PBEsol, harmonic gives Tm2MgGe2 [P4/mbm] a mean force constant of Ge by PBEsol of 123 N/m. PBEsol, harmonic predicts that tetragonal Nd₂InGe₂ [P4/mbm] has a mean force constant of Ge by PBEsol of 99 N/m.